{"formula": "TiW2Mn4B4", "sg": "I4/mmm", "xc": "r2SCAN", "mean atomic volume [Å3/atom]": 10.4}
{"formula": "Sr2Gd2Lu2NiTe5", "sg": "Cm", "xc": "r2SCAN", "remark": "the magnetic order is undecided", "maximum on-site magnetic moment [μ_B]": 7.20, "μ_0M_s [T]": 0.00, "absolute spin polarisation at the Fermi level [%]": 0.00, "min(E_non-FM) − EFM [meV per magnetic atom]": -0.9}
{"formula": "zinc manganese oxide ZnMn₃O₄", "sg": "Pmm2, No. 25", "xc": "r2SCAN+U", "shear modulus of elasticity [GPa]": 29, "elastic modulus (E) [GPa]": 81}
{"formula": "Li2GeS3", "sg": "Cmc21", "xc": "r2SCAN", "E_form [eV atom⁻¹]": -1.03}
{"formula": "Al4 Ge1 Hf1 Sb1", "sg": "P2₁/c, No. 14", "xc": "r2SCAN", "total magnetic moment per atom [Bohr magnetons per atom]": 0.00}
{"formula": "hafnium titanium oxide HfTi₃O₅", "sg": "P2₁, No. 4", "xc": "the learned potential PET-MAD, at its own relaxed structure and not DFT's", "mean atomic volume of the MLFF-optimized structure [Å3/atom]": 11.27, "MLFF-predicted E_form after MLFF relaxation [eV atom⁻¹]": -3.069, "ΔE_MLIP vs. competing phases (all phases MLIP-relaxed) [meV/atom]": 87}
{"formula": "Nb2V5O10", "sg": "P-1", "xc": "HSE06", "calculated direct gap Eg^dir [eV]": 1.57}
{"formula": "rubidium samarium antimonide Rb₃SmSb₂", "sg": "Ia3̄, No. 206", "xc": "r2SCAN+rVV10", "mean atomic volume [Å3/atom]": 43.2}
{"formula": "Co2 F5 Li4 O4 P1", "sg": "Cmc2₁, No. 36", "xc": "r2SCAN+U", "total magnetic moment per atom [Bohr magnetons per atom]": 0.00}
{"formula": "tantalum rhodium germanide TaRh₃Ge₃", "sg": "Ia3̄d, No. 230", "xc": "r2SCAN", "total magnetic moment per atom [Bohr magnetons per atom]": 0.00}
{"formula": "HfFeSi", "sg": "P-62m", "xc": "r2SCAN", "bulk modulus B [GPa]": 156}
{"formula": "calcium titanate-type MgAl₂O₄", "xc": "DD-r2SCANH", "calculated VBM–CBM gap [eV]": 9.21}
{"formula": "Mg4V3O7", "sg": "C2/m", "xc": "r2SCAN+U", "bulk modulus B [GPa]": 174}
{"formula": "intermetallic LaPt₅Al₂", "sg": "I4/mmm, No. 139", "xc": "r2SCAN", "mean atomic volume [Å3/atom]": 16.6}
{"formula": "intermetallic ScZn₂Ga", "sg": "P4/mmm, No. 123", "xc": "r2SCAN", "mean atomic volume [Å3/atom]": 16.4}
{"formula": "lithium tantalum oxide LiTa₆O₆", "sg": "P4/mmm, No. 123", "xc": "r2SCAN", "volumetric mass density [g cm⁻³]": 12.91, "signed distance to the hull of all other phases (positive above) [meV/atom]": 183, "cohesive energy [eV atom⁻¹]": 7.08, "D(EF) [per eV per atom]": 0.37}
{"formula": "Sr5ZnP4", "sg": "Pmmn", "case": "no spin", "xc": "r2SCAN", "E_form [eV atom⁻¹]": -1.14}
{"formula": "barium chromium sulfide BaCrS₂", "sg": "P4/nmm, No. 129", "xc": "HSE06", "calculated direct gap Eg^dir [eV]": 1.14}
{"formula": "potassium manganese fluoride KMn₄F₁₂", "sg": "R3̄, No. 148", "xc": "r2SCAN+U", "shear modulus of elasticity [GPa]": 39, "elastic modulus (E) [GPa]": 97}
{"formula": "CrRhP", "sg": "P-62m", "xc": "r2SCAN", "mean atomic volume [Å3/atom]": 13.5}
{"formula": "yttrium nickel sulfide Y₂Ni₂S₅", "sg": "R32, No. 155", "xc": "r2SCAN+rVV10", "volumetric mass density [g cm⁻³]": 3.93, "signed distance to the hull of all other phases (positive above) [meV/atom]": 117, "cohesive energy [eV atom⁻¹]": 5.22, "D(EF) [per eV per atom]": 0.11}
{"formula": "Mn2Co3", "sg": "R-3m", "xc": "r2SCAN", "bulk modulus B [GPa]": 161}
{"formula": "Pt2BeSi", "sg": "Pmn21", "xc": "r2SCAN", "E_form [eV atom⁻¹]": -0.67}
{"formula": "Co1 O3 Sb1", "sg": "P2₁, No. 4", "xc": "r2SCAN+U+rVV10", "total magnetic moment per atom [Bohr magnetons per atom]": 0.00}
{"formula": "S5 Sb2 Si1", "sg": "I4mm, No. 107", "xc": "r2SCAN+rVV10", "total magnetic moment per atom [Bohr magnetons per atom]": 0.00}
{"formula": "Ag2MgSnSe4", "sg": "I-42m", "xc": "HSE06, with r2SCAN's spin-orbit correction", "calculated energy gap of the cell's light-absorbing material [eV]": 0.97}
{"formula": "AlRuO3", "sg": "C2/c", "xc": "r2SCAN", "maximum on-site magnetic moment [μ_B]": 0.86, "μ_0M_s [T]": 0.00, "absolute spin polarisation at the Fermi level [%]": 0.00}
{"formula": "H1 Lu2 Se1", "sg": "P4/nmm, No. 129", "xc": "r2SCAN", "bulk modulus B [GPa]": 75}
{"formula": "lanthanum molybdenum oxide LaMoO₃", "sg": "Pnma, No. 62", "case": "double counting: following, kelvin: 600", "xc": "r2SCAN+DMFT at 600 K", "magnetic-ion PDOS normalized to the total DOS at the poorer DMFT gap edge (0 when the gap is absent or determined by a wide band) [%]": 78}
{"formula": "rubidium mercury phosphide Rb₂HgP", "sg": "R3̄m, No. 166", "case": "(011̄2) surface", "xc": "r2SCAN+rVV10", "remark": "perhaps lowered by a distortion", "specific surface energy [J/m²]": 0.39}
{"formula": "lead magnesium oxide Pb₃Mg₂O₈", "sg": "C2/m, No. 12", "xc": "HSEsol", "E_form [eV atom⁻¹]": -1.31}
{"formula": "Ge1 La1 P2", "sg": "P4/mbm, No. 127", "xc": "r2SCAN+rVV10", "volumetric mass density [g cm⁻³]": 5.49, "signed distance to the hull of all other phases (positive above) [meV/atom]": 351, "cohesive energy [eV atom⁻¹]": 4.46, "D(EF) [per eV per atom]": 0.52}